First-principles data

## methylated amorphous SiO2 (a model of SiOCH), with 2.8 Si-CH3 and 1.4 OH per nm², carrying the product of O-H* + MoCp2H2 → O-MoH2(C5H5)* + CpH, reaction MoH2(C5H5)* + H2 → MoH3* + CpH, surface cell area 1.45 nm², p = 10 Pa
transition-state theory on optB88-vdW//r2SCAN+rVV10 results
remark: not checked against measurements; a higher saddle may lie on the way; an unconfirmed saddle; one patch of a glass that a learned potential made; the slab may have a lower form
log10(r_net / s⁻¹) per site at 150 °C, competing reactions neglected: -30.2
log10(r_net / s⁻¹) per site at 250 °C, competing reactions neglected: -22.8
log10(r_net / s⁻¹) per site at 350 °C, competing reactions neglected: -17.9
log10(r_net / s⁻¹) per site at 450 °C, competing reactions neglected: -14.3

## hydroxylated (0001) face of hexagonal wurtzite ZnO with OH in bridging positions at 5.6 groups per nm², reaction MoCl5 → MoCl4* + Cl* at a full inhibitor layer of aniline (bound by aniline + OH* → C6H6N* + H2O; 4.9 per nm²), less one molecule per cell,, surface cell area 1.44 nm², p = 10 Pa
transition-state theory on rev-vdW-DF2//r2SCAN+rVV10 results
remark: not checked against measurements; from a constrained structure, not a true saddle; in the adsorbed product the ligand only bridges to the surface; other bonds change too; the adsorbed precursor is ionized, so this holds only at about one per cell; the inhibitors move aside, over an unknown barrier; the polar slab has an unscreened field; the product can fall back, so it assumes a further step that takes 1 s; the top may be a constrained point on the way into the layer; the top of the way in, as none of the reaction's own was located; with estimated vibrations
log10(r_net / s⁻¹) per site at 250 °C, competing reactions neglected: -9.2
log10(r_net / s⁻¹) per site at 400 °C, competing reactions neglected: -10.4
log10(r_net / s⁻¹) per site at 550 °C, competing reactions neglected: -11.2

## a-InGaZnO4 slab with 6.9 surface OH per nm², reaction [C6H5N]H* + Ru(EtCp)2 → [C6H5N]Ru(EtCp)* + EtCpH (Ru(EtCp)2 = bis(ethylcyclopentadienyl)ruthenium) at a full inhibitor layer of aniline (bound by aniline + OH* → C6H6N* + H2O; 4.3 per nm²), surface cell area 1.16 nm², p = 10 Pa
transition-state theory on HSE06-D3(BJ)//r2SCAN+rVV10 results
remark: not checked against measurements; from a constrained structure, not a true saddle; its electronic state is in doubt; one patch of a glass that a learned potential made; the final products' energy is unknown; the slab has a lower form; with estimated vibrations
log10(r_net / s⁻¹) per site at 150 °C, competing reactions neglected: -76.0
log10(r_net / s⁻¹) per site at 250 °C, competing reactions neglected: -61.7
log10(r_net / s⁻¹) per site at 350 °C, competing reactions neglected: -52.0

## Si(100)-(2×1), with one H on each dimer atom, carrying the product of Si-H* + Ru(C6H6)(chd) → Si-Ru(C6H6)(chd·H)*, reaction Ru(C6H6)(chd·H)* + H2 → RuH(C6H6)* + chd·H2, surface cell area 1.18 nm², p = 10 Pa
transition-state theory on r2SCAN+rVV10 results
remark: not checked against measurements; a higher saddle may lie on the way; a lower path may exist; the saddle covers only part of the step
log10(r_net / s⁻¹) per site at 150 °C, competing reactions neglected: -7.2
log10(r_net / s⁻¹) per site at 250 °C, competing reactions neglected: -5.1
log10(r_net / s⁻¹) per site at 350 °C, competing reactions neglected: -3.6
log10(r_net / s⁻¹) per site at 450 °C, competing reactions neglected: -2.5